DFT results

Formula, Symmetry, System, Theory, Result
LiGdHg7Zn7Se8S8, Cm, (010) surface, r²SCAN+rVV10, surface energy σ 0.49 J m-2
LiTi3CN3, Pmmm, -, r2SCAN, formation energy -1.42 eV per atom
monoclinic gallium sesquioxide, -, -, r2SCAN, shallow-donor binding energy in the hydrogenic effective-mass approximation 36.9 meV; effective Bohr radius of a hydrogenic donor 17.8 Å; static permittivity εs in the screened Coulomb potential of a point charge 10.9
ScHf3C4, P2/m, -, r2SCAN, modulus of rigidity 144 GPa; Young's modulus of elasticity 342 GPa
Ca2Hf7O16(2-1-11) slab, P-31m, -, r2SCAN, surface energy σ 0.87 J m-2
KLi11Au6Sn6, P-3m1, -, r²SCAN+rVV10, modulus of rigidity 20 GPa; Young's modulus of elasticity 53 GPa
Na2HgGeO4, Pmn2_1, -, a fit to the RPA's screening (on r²SCAN's bands), inverse screening radius 1.26 Å⁻¹
Tl2ThTe3(111) slab, Fddd, -, r²SCAN+rVV10, surface energy σ 0.42 J m-2